Simulation summary

lanthanum bismuth aluminum oxide LaBiAl2O6 [P4/nbm] by SevenNet-l3i5 (machine-learned potential) => maximum zone-centre phonon frequency ω_max of the modelled cell 730.6 cm-1, ΔE relative to the I-42m configuration -1.603 meV per atom
B1 magnesium oxide by PBE => maximum zone-centre phonon frequency ω_max of the modelled cell 551.6 cm-1
Pb2ZrTiO6 [P4/mbm] by SevenNet-0+D3(BJ) (machine-learned potential) => maximum zone-centre phonon frequency ω_max of the modelled cell 781.5 cm-1, ΔE relative to the I4/m configuration 6.542 meV per atom
TlGaSeTe [Pm] by MACE-MPA-0 (machine-learned potential) => maximum zone-centre phonon frequency ω_max of the modelled cell 231.9 cm-1, ΔE relative to the Fmmm configuration 0.894 meV per atom
BaSrScTaO6 [P4/nmm] by MACE-MPA-0 (machine-learned potential) => maximum zone-centre phonon frequency ω_max of the modelled cell 801.4 cm-1, ΔE relative to the F-43m configuration -3.519 meV per atom
tin monoxide [Fm-3m] by LDA => maximum zone-centre phonon frequency ω_max of the modelled cell 312.7 cm-1
FeNiO2 [Imma] by PET-OMat-S (machine-learned potential) => maximum zone-centre phonon frequency ω_max of the modelled cell 501.8 cm-1, ΔE relative to the R-3m configuration 8.810 meV per atom
strontium ruthenium tin oxide Sr2RuSnO6 [P4/mbm] by SevenNet-0 (machine-learned potential) => maximum zone-centre phonon frequency ω_max of the modelled cell 712.5 cm-1, ΔE relative to the I4/m configuration -36.65 meV per atom
CsCl-type lithium auride by SevenNet-l3i5 (machine-learned potential) => maximum zone-centre phonon frequency ω_max of the modelled cell 346.2 cm-1
tungsten disulfide, freestanding sheet by GFN1-xTB (tight binding) => maximum zone-centre phonon frequency ω_max of the modelled cell 441.9 cm-1
indium [R-3m] by PBE => maximum zone-centre phonon frequency ω_max of the modelled cell 126.4 cm-1
gray As [R-3m] by PBE => maximum zone-centre phonon frequency ω_max of the modelled cell 244.8 cm-1
cesium rubidium tin iodide CsRbSnI6 [P4/nmm] by MACE-MPA-0 (machine-learned potential) => maximum zone-centre phonon frequency ω_max of the modelled cell 148.4 cm-1
Nb [I4/mmm] by PBE (remark: doubtful) => maximum zone-centre phonon frequency ω_max of the modelled cell 216.2 cm-1
strontium zirconium tin oxide Sr2ZrSnO6 [P4/mcc] by rigid-ion Morse (force field) => maximum zone-centre phonon frequency ω_max of the modelled cell 927.7 cm-1, ΔE relative to the I4/m configuration 1.502 meV per atom
WTeO6 [P4cc] by PET-MAD-S 1.6 (machine-learned potential) => maximum zone-centre phonon frequency ω_max of the modelled cell 1052 cm-1